Calculated properties

Task: estimate the hybrid DFT (HSE06) result for Eu₃V₂O₃S₄ (space group P6₃, no. 173).
Answer: calculated energy gap 0.67 eV

Q: What does r2SCAN+rVV10 shifted to the HSE06 gap give for C₉H₈BrN₃O (space group P1̄, no. 2)?
A: The index of refraction at 589 nm along a principal axis tilted 28° from a is 1.56, the n(589 nm) at 14° from the b axis is 1.82 and the 589 nm refractive index for polarization 21° off the c-axis is 2.23.

Task: estimate the DFT (r2SCAN) result for Ca₂Ir₂GaAl₃ (space group Cm, no. 8).
Answer: electric field gradient (EFG) Vzz at gallium nuclei 9.18 ×10²¹ V/m², ηQ(Ga) 0.06, size of the Ga NMR quadrupolar coupling CQ 38.0 MHz and position of the highest-frequency peak in the gallium NQR spectrum 19.0 MHz

Q: What does r2SCAN+rVV10 give for MgGa₂Te₄ (space group P4̄2m, no. 111)?
A: The conduction-band density-of-states effective mass is 0.21 m_e, the NC (300 K) is 2.4e+18 cm^-3, the energy separation between the two lowest conduction bands is 0.00 eV, the effective mass of a hole (m*h) is 0.72 m_e, the hole density-of-states effective mass is 3.0 m_e and the effective density of states in the valence band at 300 K is 1.3e+20 cm^-3.